crystal; space group; case; method; remark; result
surface reaction CHCHCHC(ads) → CCHCHC(ads) + H(ads) on C49-TiSi2(021) with Si termination (lattice parameters a < c < b); -; -; rev-vdW-DF2; this method missed its lab check; activation barrier from the adsorbed reactant 0.71 eV
GaInO4Zn; R3m, No. 160; Li_Ga, ordered host, defect charge -2, defect density 1E20/cm³, carrier scattering of phonons omitted, direction-averaged; HSE06 (partly with r²SCAN force constants) + T-matrix and Boltzmann transport; "the same calculation in r2SCAN missed its lab check on dopants that give free carriers; the real, disordered material conducts heat much less well"; lattice thermal conductivity at 300 K (with only the defect's mass change) 24.5 W/(m K)
(101) face of alpha-cristobalite SiO2 with 2.4 O-bound trimethylsilyl groups and 2.4 OH groups per square nanometre; -; "surface C atom (bonded to 3 H, and to O of the adsorbate; 1.2 Å below the adsorbate-free surface's top heavy atom) beside reacted H2O2 (split into CH4O (with CH3 from the slab, with no bond to the surface) and OH (on Si)), adsorbate coverage of 0.61 per nm²"; r²SCAN+rVV10; "one of several forms of this termination; other products may be lower"; "bond length C-H 1.09 Å; bond length C-O (to the adsorbate) 1.43 Å"
Si-I; -; (Ge_Si–N_Si) defect complex, net charge -1 e; DFT (r2SCAN); "such values missed their lab check; one k-point can split like atoms by about 0.3 eV; the frozen core may make Si's shifts 10 to 20% too large"; "initial-state Si 2p binding-energy shift from the perfect crystal (mean over 3 atoms 2.4 Å from the defect's centre) 0.59 eV; initial-state Si 2p binding-energy shift from the perfect crystal (mean over 3 atoms 3.3 Å from the defect's centre) -0.48 eV; initial-state Si 2p binding-energy shift from the perfect crystal (mean over 5 atoms 3.7 Å from the defect's centre) -0.10 eV; initial-state Si 2p binding-energy shift from the perfect crystal (mean over 3 atoms 4.5 Å from the defect's centre) -0.35 eV; initial-state Si 2p binding-energy shift from the perfect crystal (mean over 2 atoms 5.3 Å from the defect's centre) -0.37 eV"
gaseous MnBr3; -; name: manganese tribromide; B2GP-PLYP-D3(BJ)//ωB97X-D3(BJ); not checked against measurements; "vertical ionization energy 10.33 eV; adiabatic ionization energy (the cation is rearranged) 9.30 eV; vertical electron affinity 4.23 eV; adiabatic electron affinity 4.89 eV"
bare Ru(0001); -; "reaction [C4H9S]* + Hf(NMe2)4 → NMe2* + [C4H9S]Hf(NMe2)3 (Hf(NMe2)4 = tetrakis(dimethylamido)hafnium) at a full inhibitor layer of butanethiol (bound by BuSH → C4H9S* + ½ H2; 5.7 per nm²), 1.57 nm² cell, gas at 10 Pa"; transition-state theory on optB88-vdW//r²SCAN+rVV10; "not checked against measurements; a surface atom is drawn up, over an unknown barrier; an inhibitor lifts off the surface, over an unknown barrier; from a constrained structure, not a true saddle; with estimated vibrations"; log10 of the rate constant of the reaction from the adsorbed state in s⁻¹ (250 °C) -39.3
a free-standing (010) film of 6 cation layers cut from monoclinic (P21/c) ZrO2; -; with 1 × (O added as a peroxide) on each face per 27 Å² cell; r²SCAN+rVV10; not checked against measurements; "surface stress along the cell's 5.13 Å edge (positive if tensile) 0.62 N/m; surface stress perpendicular to the cell's 5.13 Å edge (positive if tensile) 4.83 N/m; magnitude of the shear surface stress along the cell's 5.13 Å edge 0.07 N/m"
one W atom on free-standing pristine monolayer 1H-MoSe2; -; -; HSE06+rVV10 on r²SCAN+rVV10 geometries; "not checked against measurements; the top is a crossing of two electronic states; a trap on the path costs more to leave; assumes that the spin changes freely"; barrier to pass through the sheet from where it lands 0.21 eV